r2SCAN ΔSCF on r2SCAN+rVV10 geometries run on bare, unpassivated amorphous Al2O3, Al atom (in C2H6Al; bonded to 2 C, and to 2 O of the surface) of reacted AlMe2Cl (split into C2H6Al (on Al and O) and Cl (on Al)), adsorbed at a surface density of 0.90 × 10¹⁴ per cm² (remark: its lab check passed, but had no case like this; one small patch, and a learned potential made the glass; its calibration, in a metal, may not carry over; other products may be lower) finished: Al 2p3/2 XPS peak position on a binding-energy scale zeroed at the adsorbate-free surface's vacuum level and calibrated with one measured line = 80.02 eV